DFT results

LaAlTe2 (space group Pm), -3.6% uniaxial strain along [001]
functional: PET-OMat-S (machine-learned potential)
lowest Γ-point phonon frequency excluding acoustic modes (imaginary reported as negative): 72.50 1/cm

Cu2 Pt1 (space group Cmcm)
functional: r2SCAN+rVV10
mean atomic volume: 12.7 Å³/atom

Au1 Ga1 Hg2 S4 (space group I-42m)
functional: GGA-PBEsol
mean atomic volume: 23.0 Å³/atom

Cd1 Ga4 O8 Zn1 (space group C2/m), +3.6% [001]/[010] shear strain
functional: B3LYP
calculated direct gap Eg,dir: 3.013 eV

Au3 Cu5 (space group Cmmm), ε_biax = +2.4% in the (001) plane
functional: HISS+SOC
calculated E_gap: 0.00 eV

Ac2 Al1 In1 Te4 (space group Pm)
functional: r2SCAN+SOC
E_f: -1.23 eV/atom

Cr2 Fe1 Mo1 (space group Fm-3m), at the lattice parameters of V2MoFe
functional: r2SCAN-L
remark: doubtful
average Fermi velocity: 2.349 10⁵ m/s

YTaO4 (yttrium tantalate) (space group Pnc2), at the lattice parameters of ScTaO4
functional: GGA-PBEsol
calculated E_gap: 3.48 eV
experiment: YTaO4 (phase not stated): optical gap = 5.1 eV (undoped, absorption and luminescence spectra)